DFT results

cubic platinum (Pt) (Fm3̄m), copper as a solute on the (111) face, unreconstructed, with the B step (close-packed, with a triangular microfacet), on the vicinal (332) surface with terraces 12.8 Å wide, one Cu per 8.3 Å of step by r2SCAN+rVV10 on rescaled PBEsol geometries (remark: not checked against measurements) → energy gain on moving from the preferred terrace site to the preferred step site (positive if more stable at the step) 0.17 eV, shift in step-edge energy per unit length for terrace-to-step transfer of copper -21 meV/Å, log₁₀ of the step/terrace Boltzmann population ratio per site at 25 °C (lowest-energy site of each, dilute limit) 2.9, log₁₀ of the step/terrace Boltzmann population ratio per site at 200 °C (lowest-energy site of each, dilute limit) 1.8, log₁₀ of the step/terrace Boltzmann population ratio per site at 400 °C (lowest-energy site of each, dilute limit) 1.3
hexagonal ruthenium (Ru) (P6₃/mmc), atomic F_ads on the (0001) face, unreconstructed, with the B step (close-packed, with a triangular microfacet), on the vicinal (01-19) surface with terraces 10.5 Å wide on average, between A and B steps in turn, one F per 8.1 Å of step by r2SCAN+rVV10 on rescaled PBEsol geometries (remark: not checked against measurements) → energy gain on moving from the preferred terrace site to the preferred step site (positive if more stable at the step) 0.43 eV, shift in step-edge energy per unit length for terrace-to-step transfer of fluorine -53 meV/Å, log₁₀ of the step/terrace Boltzmann population ratio per site at 25 °C (lowest-energy site of each, dilute limit) 7.2, log₁₀ of the step/terrace Boltzmann population ratio per site at 200 °C (lowest-energy site of each, dilute limit) 4.6, log₁₀ of the step/terrace Boltzmann population ratio per site at 400 °C (lowest-energy site of each, dilute limit) 3.2
Ni (Fm-3m), solute Ag on the (111) surface, unreconstructed, with the B step (close-packed, with a triangular microfacet), on the vicinal (332) surface with terraces 11.3 Å wide, one Ag per 7.3 Å of step by GGA-PBEsol (remark: not checked against measurements) → energy gain on moving from the preferred terrace site to the preferred step site (positive if more stable at the step) 0.38 eV, shift in step-edge energy per unit length for terrace-to-step transfer of silver -52 meV/Å, log₁₀ of the step/terrace Boltzmann population ratio per site at 25 °C (lowest-energy site of each, dilute limit) 6.5, log₁₀ of the step/terrace Boltzmann population ratio per site at 200 °C (lowest-energy site of each, dilute limit) 4.1, log₁₀ of the step/terrace Boltzmann population ratio per site at 400 °C (lowest-energy site of each, dilute limit) 2.9
cubic copper (Cu) (Fm3̄m), molybdenum as a solute on the (100) face, unreconstructed, with the step along [011], on the vicinal (9 -1 1) surface with terraces 11.4 Å wide, one Mo per 7.6 Å of step by GGA-PBEsol (remark: not checked against measurements) → energy gain on moving from the preferred terrace site to the preferred step site (positive if more stable at the step) 0.49 eV, shift in step-edge energy per unit length for terrace-to-step transfer of molybdenum -65 meV/Å, log₁₀ of the step/terrace Boltzmann population ratio per site at 25 °C (lowest-energy site of each, dilute limit) 8.3, log₁₀ of the step/terrace Boltzmann population ratio per site at 200 °C (lowest-energy site of each, dilute limit) 5.3, log₁₀ of the step/terrace Boltzmann population ratio per site at 400 °C (lowest-energy site of each, dilute limit) 3.7
cubic molybdenum (Mo) (Im3̄m), atomic C_ads on the (110) face, unreconstructed, with the step along [1-11], on the vicinal (5 4 -1) surface with terraces 11.5 Å wide, one C per 8.1 Å of step by r2SCAN+rVV10 on rescaled PBEsol geometries (remark: not checked against measurements) → energy gain on moving from the preferred terrace site to the preferred step site (positive if more stable at the step) -0.07 eV, shift in step-edge energy per unit length for terrace-to-step transfer of carbon 9 meV/Å, log₁₀ of the step/terrace Boltzmann population ratio per site at 25 °C (lowest-energy site of each, dilute limit) -1.3, log₁₀ of the step/terrace Boltzmann population ratio per site at 200 °C (lowest-energy site of each, dilute limit) -0.8, log₁₀ of the step/terrace Boltzmann population ratio per site at 400 °C (lowest-energy site of each, dilute limit) -0.6